{"compound": "gas-phase protolysis TaH(NH2)2Cp2 + NH3 → Ta(NH2)3Cp2 + H2", "method": "PBE0-D3(BJ)//ωB97X-D3(BJ)", "remark": "the same calculation in ωB97M-V missed its lab check on activation energies", "activation enthalpy ΔH‡ at 298 K for the singlet pathway from isolated reactants [kJ/mol]": 83.0}
{"compound": "gas-phase oxidative addition of HF to RhCl(CO) to form RhHClF(CO)", "method": "CCSD(T)//ωB97X-D3(BJ)", "remark": "the same calculation in ωB97M-V missed its lab check on activation energies; its basis overbinds saddles with such heavy atoms, so the barrier is probably too low", "activation enthalpy ΔH‡ at 298 K for the singlet pathway from isolated reactants [kJ/mol]": 37.9}